Computed values

With WC, we obtain for Pd₂PtMn₃ [P4/mmm] (remark: not the ground state) a density of states within about 0.2 eV of the Fermi level of 0.467 states/eV per atom, a spin polarisation near the Fermi level of -36.47 % and a largest spin moment on one atom of 3.791 μB. With r2SCAN meta-GGA, we obtain for BiGa₂SbO₈ [Immm] (on the lattice of In2BiSbO8) a shear modulus (Hill average) of 53.08 GPa, a Young's modulus (Hill average) of 130.8 GPa, a Poisson's ratio (Hill average) of 0.232, a longitudinal speed of sound in a polycrystal of 4.862 km/s, a transverse speed of sound in a polycrystal of 2.872 km/s and an elastic Debye temperature of 404.3 K. Calculations on ordered LiCNSe₀.₅S₀.₅ [P1] (P1 order with 56% unlike pairs) with SevenNet-0 (machine-learned potential) yield a volume of 22.7 Å³ per atom. Calculations on CuCo₃Se₄S₄ [C2/m] with PET-MAD-S 1.6 (machine-learned potential) yield a volume of 17.1 Å³ per atom. With r2SCAN meta-GGA, we obtain for CdBAsO₅ [P3₁21] a volume of 11.2 Å³ per atom. With r2SCAN meta-GGA, we obtain for Ga₂ZnLu₉ [Cmmm] an elastic Debye temperature of 224.2 K. Calculations on Li2RhGa [F-43m] (+2.4% biaxial strain in the (001) plane, other dimensions held) with N12 yield a lowest optical phonon at the zone centre (negative if imaginary) of 177.3 cm⁻¹. Calculations on IF₅ [Cmc2₁] (at 1 GPa) with evGW0@PBEsol yield a computed smallest direct gap of 9.014 eV.